Simulation summary

[HSE06 (partly with r²SCAN force constants) + T-matrix and Boltzmann transport] zinc-blende InAs [F-43m], interstitial Zn, charge +2, no free-carrier scattering (remark: the same calculation in r2SCAN missed its lab check on dopants that give free carriers; the defect's scattering is probably a little low): critical defect concentration for a 10% drop in κL at 300 K = 9.9e+18 per cm³, critical defect concentration for a 50% drop in κL at 300 K = 1.9e+20 per cm³